crystal, space group, case, functional, average outward displacement of the defect's nearest neighbors [Å], displacement d_max of the most displaced host atom [Å]
NiAl12, No. 204, "Al_Ni^{0}, 52-atom host supercell", r²SCAN, 0.056, 0.056
Pb2Sn3HgS6, No. 1, "Vac_Sn^{0} (site 1 of 3), 36-atom host supercell", PBEsol, 0.134, 0.407